Calculated properties

Crystal & Space group & System & expt. & Method & Remark & Result \\
\hline
RbTiMo2O8 & P-3m1 & - & - & r²SCAN & - & cell volume per atom 17.6 Å³/atom \\
Li3Au2As2 & R-3m & - & - & r²SCAN & - & D_calc 7.36 g/cm3; atomization energy per atom 2.99 eV atom⁻¹; Fermi-level density of states 0.28 per eV per atom \\
Tm6InPb & Fm-3m & - & - & r²SCAN & 4f moments left out & net magnetic moment μ 0.46 μ_B/atom \\
Cs₂CoO₃ & Cmcm & - & - & GGA-PBE & - & net magnetic moment μ 0.00 μ_B/atom \\
nadorite (PbSbO₂Cl) & - & - & density = 7.02 g/cm³ (nadorite, single crystal, measured specific gravity) & r²SCAN & - & D_calc 6.93 g/cm3; energy relative to the most stable decomposition products -53 meV/atom; atomization energy per atom 3.92 eV atom⁻¹ \\
PrThAsTe & R3m & - & - & r2SCAN+rVV10 & - & incompressibility 77 GPa \\
RbP₂N₃S & C2/m & - & - & r2SCAN+rVV10 & - & D_calc 3.03 g/cm3; energy relative to the most stable decomposition products 2 meV/atom; atomization energy per atom 4.42 eV atom⁻¹ \\
ordered Cs₀.₅Rb₀.₅Au & P3̄m1 & - & - & GGA-PBE & - & cell volume per atom 48.1 Å³/atom \\
Be₂MnO₃ & Cc & - & - & r²SCAN & - & cell volume per atom 8.5 Å³/atom \\
La₆NiAl₂ & Immm & - & - & r²SCAN & - & net magnetic moment μ 0.00 μ_B/atom \\
UWN2 & Pnma & - & - & r²SCAN & - & formation energy per atom -1.08 eV atom⁻¹ \\
KBaCo₂O₆ & Pmc2₁ & - & - & r²SCAN & - & formation energy per atom -1.51 eV atom⁻¹ \\
YMnCo₄ & Cmmm & - & - & r²SCAN & - & formation energy per atom -0.11 eV atom⁻¹ \\
Ba3LaCrTc3O12 & Pmm2 & - & - & r2SCAN+U & - & formation energy per atom -2.65 eV atom⁻¹ \\
Cs₃Ag₃Sb₂ & R3̄m & temperature: 600, doping: 20 & - & r²SCAN & - & electron m*_cond at n = 10²⁰ cm⁻³ and 600 K 0.53 m0; n-type Fermi surface complexity factor Nv*K* at 10²⁰ cm⁻³ and 600 K 2.6; peak thermoelectric power factor (PF) for electrons along the most favorable axis at 600 K with a constant relaxation time of 10 fs 42.6 μW/(cm K²); transport effective mass of holes for p = 10²⁰ cm⁻³ at 600 K 1.46 m0; Nv*K* for holes (p = 10²⁰ cm⁻³, T = 600 K) 2.1; p-type PF_max (best axis, 600 K, τ = 10 fs) 24.2 μW/(cm K²) \\
MnB₂O₄ & Pbcn & double counting: following, kelvin: 600 & - & PBEsol+DMFT at 600 K & - & magnetic-ion PDOS normalized to the total DOS at the poorer DMFT gap edge (0 when the gap is absent or determined by a wide band) 14 %; DMFT lasting moment m averaged over the Mn sites 4.9 Bohr magnetons \\
Cu₂Si₂O₅ & P1̄ & - & - & HSE & - & theoretical smallest direct band-gap energy Eg,dir 3.81 eV \\
AcGe & Cmcm & - & - & r²SCAN & - & D_calc 8.17 g/cm3; energy relative to the most stable decomposition products 20 meV/atom; atomization energy per atom 4.52 eV atom⁻¹; Fermi-level density of states 0.51 per eV per atom \\
CoF₃ (cobalt trifluoride) & C2 & - & CoF3 (R-3c): ordered moment = 4.4 μB (for Co, 4.2 K) & r²SCAN & - & largest local moment 3.03 Bohr magnetons; volume magnetization μ0M 0.17 T; energy gain of the FM state over the most stable alternative spin configuration -141 meV per magnetic atom \\
Rb7Pd6PtF21 & R-3 & - & - & r²SCAN & - & formation energy per atom -2.10 eV atom⁻¹ \\
Sr₂Fe₃O₃S₂ & Pbam & - & - & r²SCAN & - & net magnetic moment μ 0.00 μ_B/atom \\
Ra2FeO4 & I4/mmm & - & - & r²SCAN & - & D_calc 8.49 g/cm3; energy relative to the most stable decomposition products 47 meV/atom; atomization energy per atom 5.01 eV atom⁻¹; Fermi-level density of states 0.11 per eV per atom \\
NaAl(BF4)F3 & R3 & - & - & r²SCAN & - & cell volume per atom 17.2 Å³/atom \\
KMnO₂ & Pmmn & - & - & r2SCAN+rVV10 & - & net magnetic moment μ 0.00 μ_B/atom \\